First-principles data

r2SCAN+rVV10 on rev-vdW-DF2 geometries gives an ordered monolayer of the alcohol C12H26O (R-OH → RO* + ½ H2, R = dodecyl) on clean Mo(110) single-crystal surface (remark: not checked against measurements; a small difference, which magnifies errors) a differential reaction energy per molecule from 3.58 to 4.09 molecules/nm² (negative = favorable) of -2.6 eV and a differential reaction energy per molecule from 4.09 to 4.77 molecules/nm² (negative = favorable) of -2.2 eV.
BEEF-vdW on rev-vdW-DF2 geometries gives an ordered monolayer of the phosphonic acid C8H19O3P (R-PO(OH)2 → RPO3H* + ½ H2, R = octyl) on bare Ag(111) (remark: not checked against measurements; a small difference, which magnifies errors) a differential reaction energy per molecule from 3.47 to 3.97 molecules/nm² (negative = favorable) of -1.4 eV and a differential reaction energy per molecule from 3.97 to 4.63 molecules/nm² (negative = favorable) of -0.1 eV.
BEEF-vdW on rev-vdW-DF2 geometries predicts that an ordered monolayer of the alkyne C12H5F17 (Si-H* + R-C≡CH → Si-CH=CHR*, R = 1H,1H,2H,2H-perfluorodecyl) on hydrogen-terminated silicon (111) surface with a single hydrogen atom on every outermost silicon atom (remark: not checked against measurements; a small difference, which magnifies errors) has a differential reaction energy per molecule from 2.23 to 2.61 molecules/nm² (negative = favorable) of -3.2 eV and a differential reaction energy per molecule from 2.61 to 3.13 molecules/nm² (negative = favorable) of -3.4 eV.
optB88-vdW//r2SCAN+rVV10 predicts that an inhibitor layer of (diethylamino)trimethylsilane (bound by SiMe3(NEt2) → SiC7H18N* + ½ H2) on clean (111) facet of Cu (1.48 nm² cell) (remark: r2SCAN+rVV10 missed its lab check on layers' densities and losses; the full layer is unfavourable at 200 °C and 100 Pa; this layer may not form) has an incremental reaction energy per molecule from 0.7 to 1.3 molecules per nm² of -0.07 eV and an incremental reaction energy per molecule from 1.3 to 2 molecules per nm² of 0.20 eV.
optB88-vdW//r2SCAN+rVV10 predicts that an inhibitor layer of pyrrole (bound by pyrrole + OH* → C4H4N* + H2O) on amorphous HfO2 surface bearing 6.7 OH groups per nm² (1.19 nm² cell) (remark: r2SCAN+rVV10 missed its lab check on layers' densities and losses; one patch of a glass that a learned potential made; the full layer is unfavourable at 200 °C and 100 Pa) has an incremental reaction energy per molecule from 2.5 to 3.3 molecules per nm² of 0.31 eV and an incremental reaction energy per molecule from 3.3 to 4.2 molecules per nm² of 1.08 eV.
BEEF-vdW on rev-vdW-DF2 geometries gives an ordered monolayer of the thiol C12H26S (R-SH → RS* + ½ H2, R = dodecyl) on bare TiN(100) (remark: not checked against measurements; a small difference, which magnifies errors) a differential reaction energy per molecule from 3.20 to 3.74 molecules/nm² (negative = favorable) of 0.1 eV and a differential reaction energy per molecule from 3.74 to 4.48 molecules/nm² (negative = favorable) of -2.9 eV.
RPBE//r2SCAN+rVV10 gives an inhibitor layer of pinacolborane (bound by HBpin → BC6H12O2* + ½ H2) on bare W(110) (1.48 nm² cell) (remark: r2SCAN+rVV10 missed its lab check on layers' densities and losses; this form may be reached only by further steps) an incremental reaction energy per molecule from 0 to 0.7 molecules per nm² of -0.19 eV, an incremental reaction energy per molecule from 0.7 to 1.3 molecules per nm² of -0.05 eV, an incremental reaction energy per molecule from 1.3 to 2 molecules per nm² of 0.25 eV and an incremental reaction energy per molecule from 2 to 2.7 molecules per nm² of 1.72 eV.
HSE06-D3(BJ)//r2SCAN+rVV10 gives an inhibitor layer of butyl(dimethylamino)dimethylsilane (bound by SiMe2(nBu)(NMe2) + H* → SiC6H15* + C2H7N) on amorphous Al2O3 surface bearing 7.2 OH groups per nm² (1.11 nm² cell) (remark: r2SCAN+rVV10 missed its lab check on layers' densities and losses; one patch of a glass that a learned potential made; the slab has a lower form) an incremental reaction energy per molecule from 0 to 0.9 molecules per nm² of -1.48 eV, an incremental reaction energy per molecule from 0.9 to 1.8 molecules per nm² of -1.42 eV, an incremental reaction energy per molecule from 1.8 to 2.7 molecules per nm² of -1.02 eV and an incremental reaction energy per molecule from 2.7 to 3.6 molecules per nm² of -0.25 eV.